Computed values

According to r2SCAN on r2SCAN+rVV10 geometries, a C atom (in C8H21HfN2S; bonded to 2 H, N and C; one of 4 alike) of the adsorbed product of the step O-Hf(NEt2)3* + H2S → O-Hf(NEt2)2(SH)* + HNEt2 (earlier: Hf(NEt2)4 binds at O-H and loses NEt2 as HNEt2) on OH-terminated α-cristobalite SiO<sub>2</sub>(101) bearing 4.9 single Si–OH groups per square nanometer (surface concentration Γ = 0.61 nm⁻²) (remark: the product may have lower forms) has a Bader charge of C (ground state) of 0.44 e, a Bader charge of C (with the core hole, counting its charge) of -0.73 e, an adsorbate's gain of Bader electrons with the core hole (which overstates the charge transfer) of 0.07 and a range of the initial-state C 1s shifts over the like atoms (highest less lowest) of 0.32 eV.
According to r2SCAN on r2SCAN+rVV10 geometries, a surface C atom (bonded to 3 C, and to S of the adsorbate; 0.1 Å above the adsorbate-free surface's top heavy atom) beside reacted EtSH (split into C2H5S (on C) and H (on C)) on hydrogen-free diamond(100) (2×1) symmetric-dimer surface (surface concentration Γ = 0.99 nm⁻²) (remark: other products may be lower) has a Bader charge of C (ground state) of -0.07 e and a Bader charge of C (with the core hole, counting its charge) of -0.94 e.
At the r2SCAN on r2SCAN+rVV10 geometries level, a C atom (bonded to 3 H and N; one of 2 alike) of intact adsorbed 1,3-dimethylimidazol-2-ylidene on hydroxylated anatase TiO<sub>2</sub> (001) facet with 4.7 singly coordinated OH groups per nm² (surface concentration Γ = 0.78 nm⁻²) (remark: the real surface's full reconstruction is left out; at best metastable, as a reacted form is lower) shows a Bader charge of C (ground state) of 0.35 e, a Bader charge of C (with the core hole, counting its charge) of -0.75 e, an adsorbate's gain of Bader electrons with the core hole (which overstates the charge transfer) of 0.12 and a range of the initial-state C 1s shifts over the like atoms (highest less lowest) of 0.07 eV.
According to r2SCAN on r2SCAN+rVV10 geometries, a C atom (bonded to 3 H and Al, and to Al of the surface) of intact adsorbed AlMeCl2 on pristine α-Al<sub>2</sub>O<sub>3</sub>(0001) (surface concentration Γ = 0.73 nm⁻²) has a Bader charge of C (ground state) of -0.81 e, a Bader charge of C (with the core hole, counting its charge) of -1.43 e and an adsorbate's gain of Bader electrons with the core hole (which overstates the charge transfer) of 0.16.
According to r2SCAN on r2SCAN+rVV10 geometries, a C atom (bonded to N and 3 C; C-N 1.52 Å, C-C 1.53 Å) of intact adsorbed SiH2(NHtBu)2 on amorphous InGaZnO4 with 6.9 OH per nm² (coverage 0.43 per nm²) (remark: one small patch, and a learned potential made the glass; the surface is metastable, as it has a lower form; a bond of the surface opens) has a Bader charge of C (ground state) of 0.32 e, a Bader charge of C (with the core hole, counting its charge) of -0.74 e and an adsorbate's gain of Bader electrons with the core hole (which overstates the charge transfer) of 0.15.
According to r2SCAN on r2SCAN+rVV10 geometries, a C atom (in C6H16NSi; bonded to H, N and 2 C; one of 2 alike) of reacted SiH3(NiPr2) (split into C6H16NSi (on Cu and O) and H (on Cu)) on pristine Cu<sub>2</sub>O(111) (surface concentration Γ = 0.81 nm⁻²) (remark: another termination may be more stable; the surface is metastable, as it has a lower form; includes a rearrangement of the slab; other products may be lower) has a Bader charge of C (ground state) of 0.32 e and a range of the initial-state C 1s shifts over the like atoms (highest less lowest) of 0.08 eV.
According to r2SCAN on r2SCAN+rVV10 geometries, a C atom (bonded to O and Co, and to O of the surface) of intact adsorbed dicobalt hexacarbonyl tert-butylacetylene on pristine monoclinic HfO<sub>2</sub>(-111) (surface concentration Γ = 0.76 nm⁻²) (remark: at best metastable, as a reacted form is lower; less sure, as electrons probably drifted into a level that the hole pulls down) has a Bader charge of C (with the core hole, counting its charge) of 0.47 e and an adsorbate's gain of Bader electrons with the core hole (which overstates the charge transfer) of 0.70.
At the r2SCAN on r2SCAN+rVV10 geometries level, a C atom (in C5H2F6O2; bonded to 2 C and O) of reacted hexafluoroacetylacetone (enol) (turned into C5H3F6O3 (with OH from the slab, on Ge)) on OH- and H-passivated Ge(100)-2×1 (one of each per dimer, OH lining one side of the row and H the other) (surface concentration Γ = 0.78 nm⁻²) (remark: other products may be lower) shows a Bader charge of C (ground state) of 0.61 e.